In$_{2}$Se$_{2}$Te (space group C2/m, No. 12); r²SCAN+rVV10; dE_g/dP: -14.2 meV/GPa; calculated band-gap deformation potential dE_g/d ln V: 0.28 eV; calculated slope of the minimum direct gap vs. ln(V/V$_{0}$): -0.10 eV; bulk modulus B: 19.5 GPa
Cu$_{5}$Pd$_{4}$Sb (space group P-1, No. 2); r2SCAN meta-GGA; g(E$_{F}$): 0.28 per eV per atom
AgIn17Ga11 (space group Cm); r2SCAN meta-GGA; free-carrier plasma frequency: 3.74 eV; r.m.s. Fermi speed: 5.80 ×10⁵ m/s; ρ$_{0λ}$ product: 22.2 ×10⁻¹⁶ Ω m²; ħω_p,min: 3.49 eV; largest intraband plasma frequency: 3.94 eV; resistivity–mean free path product along the best axis: 20.0 ×10⁻¹⁶ Ω m²
Ba$_{2}$Cu$_{3}$F$_{10}$ (space group C2/m, No. 12); r2SCAN meta-GGA; electron effective mass: 48.00 mₑ
Br$_{6}$FeMnRb$_{2}$ (space group C2/m, No. 12); r²SCAN+U+rVV10; calculated direct band gap: 2.68 eV
C8H18N12 (space group P-1); r²SCAN+rVV10; ΔE$_{f}$: 0.0 eV per atom
Y3Rh4Zn (space group P4/mmm); r2SCAN meta-GGA; lightness in the CIE L*a*b* color space: 74; colour parameter a*: 4; b*: 11; CIE 1976 a,b chroma: 12
ZrIr3B4 (space group P63/m); r2SCAN meta-GGA; mean Bader charge on zirconium atoms: 1.89 e; mean Bader charge on iridium atoms: -0.67 e; mean Bader charge on boron atoms: 0.03 e
I$_{4}$Mn$_{3}$O$_{4}$Sb$_{2}$ (space group Cmce, No. 64); HSE06 hybrid DFT; maximum absolute site-projected moment within Mn spheres: 4.06 μ_B
IrNbTi$_{2}$ (space group P4$_{2}$/mmc, No. 131); r2SCAN meta-GGA; real part of the dielectric constant at a wavelength of 633 nm: -5.4; ε$_{2}$ at 633 nm: 35
Ba2CePtO6 (space group Fm-3m); r2SCAN meta-GGA; second-order elastic constant C$_{11}$: 282 GPa; second-order elastic constant C$_{12}$: 89.0 GPa; second-order elastic constant C$_{44}$: 52.8 GPa
Ba4Co3NbO12 (space group P1); r²SCAN+U; mean Bader charge on barium atoms: 1.61 e; mean Bader charge on cobalt atoms: 1.59 e; mean Bader charge on niobium atoms: 2.79 e; mean Bader charge on oxygen atoms: -1.17 e
CaCu$_{2}$Ga$_{4}$Ni (space group R-3m, No. 166); r2SCAN meta-GGA; g(E$_{F}$): 0.31 per eV per atom
C$_{4}$CoHgN$_{4}$S$_{4}$ (space group I-4, No. 82); HSE06 hybrid DFT; calculated direct band gap: 3.52 eV; calculated SOC-corrected band gap: 3.33 eV
AlB$_{2}$CoFe (space group Amm2, No. 38); r2SCAN meta-GGA; real part of the dielectric constant at a wavelength of 633 nm: 5.2; ε$_{2}$ at 633 nm: 15
CuMgPdY (space group F-43m, No. 216); r2SCAN meta-GGA; interband imaginary permittivity ε″ at 0.5 eV: 79; interband imaginary permittivity ε″ at 0.75 eV: 48; interband imaginary permittivity ε″ at 1 eV: 17; interband imaginary permittivity ε″ at 1.25 eV: 8.8; interband imaginary permittivity ε″ at 1.5 eV: 5.8; interband imaginary permittivity ε″ at 2 eV: 3.6